DFT results

Calculations on the (100) surface of Nb6PtGa (I4/mmm) (11.9 Å film) with r2SCAN yield a surface energy of 2.10 J/m². Calculations on the (010) face of monoclinic MgHgZnTe3 (Cm) (8.9-Å-thick slab) with HSEsol (remark: doubtful: it includes the strain energy of another functional's geometry) yield a surface energy of 0.28 J/m². Calculations on the (100) face of monoclinic Pb2CdSeTe2 (C2/m) (13.0-Å-thick slab) with PET-OMat-S (machine-learned potential) yield a surface energy of 0.21 J/m². With r²SCAN+SOC, we obtain for the (110) surface of Y2PtIn (P4/mmm) (7.5 Å film) a surface energy of 1.03 J/m². Calculations on the (100) face of orthorhombic ScZr2In3 (Cmmm) (8.8-Å-thick slab) with r2SCAN yield a surface energy of 1.23 J/m². With PBEsol, we obtain for the (100) face of tetragonal Rb2AsOF5 (I4mm) (5.9-Å-thick slab) a surface energy of 0.14 J/m². Calculations on the (110) face of tetragonal ordered Sr1.5Ca0.5Zn (P4/mmm) (5.5-Å-thick slab) with PBEsol yield a surface energy of 0.51 J/m². With r2SCAN, we obtain for the (010) surface of Ca2ZrSnS6 (P21/c) (14.0 Å film) (remark: doubtful: it includes the strain energy of another functional's geometry) a surface energy of 0.59 J/m². With r2SCAN, we obtain for the (001) surface of Sr2Pb (Pnma) (10.1 Å film) a surface energy of 0.54 J/m². Calculations on the (11-20) face of hexagonal LiBeAs (P63mc) (7.7-Å-thick slab) with MACE-MPA-0 (machine-learned potential) yield a surface energy of 0.70 J/m². With r2SCAN, we obtain for the (110) face of orthorhombic SrCO3 (Ama2) (5.4-Å-thick slab) a surface energy of 0.50 J/m². With vdW-DF2, we obtain for the (100) face of tetragonal Cu2InAlSe4 (I-42m) (11.3-Å-thick slab) (remark: doubtful: it includes the strain energy of another functional's geometry) a surface energy of 0.49 J/m². With r²SCAN+D3(BJ), we obtain for the (010) face of orthorhombic SrYAgSTe2 (Cmcm) (14.3-Å-thick slab) (remark: doubtful: it includes the strain energy of another functional's geometry) a surface energy of 0.72 J/m². With r2SCAN, we obtain for the (010) face of monoclinic Zr2Ti2C3 (C2/m) (8.1-Å-thick slab) a surface energy of 3.06 J/m². With r2SCAN, we obtain for the (110) face of monoclinic BaSn2O3 (C2/c) (5.0-Å-thick slab) a surface energy of 0.25 J/m². With SevenNet-0 (machine-learned potential), we obtain for the (11-20) face of hexagonal MoNiCu (P-6m2) (6.1-Å-thick slab) a surface energy of 1.99 J/m². Calculations on the (110) face of tetragonal Ni3ZnAl2 (P4/mmm) (8.1-Å-thick slab) with MACE-MPA-0 (machine-learned potential) yield a surface energy of 1.52 J/m². With r²SCAN+rVV10, we obtain for the (101) face of tetragonal Nb5Cr4Fe (P4/mmm) (9.0-Å-thick slab) a surface energy of 2.77 J/m². Calculations on the (010) face of monoclinic In3Al2P3Sb2 (Cm) (6.3-Å-thick slab) with r²SCAN+rVV10+SOC (remark: doubtful: it includes the strain energy of another functional's geometry) yield a surface energy of 0.78 J/m². With r²SCAN+D3(BJ)-ATM, we obtain for the (110) face of tetragonal HfMoO4 (I41/amd) (7.0-Å-thick slab) a surface energy of 1.69 J/m². Calculations on the (100) face of tetragonal Sr2NbO4 (I4/mmm) (10.0-Å-thick slab) with PBEsol yield a surface energy of 1.04 J/m². Calculations on the (100) surface of LiZnPO4 (I-4) (7.1 Å film) with MACE-MPA-0 (machine-learned potential) yield a surface energy of 0.64 J/m². With r2SCAN, we obtain for the (101) face of tetragonal Fe2Ge (I4/mmm) (11.3-Å-thick slab) a surface energy of 1.58 J/m². Calculations on the (100) face of tetragonal TaSi2C3 (I-4m2) (4.8-Å-thick slab) with MS1 (remark: doubtful: it includes the strain energy of another functional's geometry) yield a surface energy of 1.99 J/m².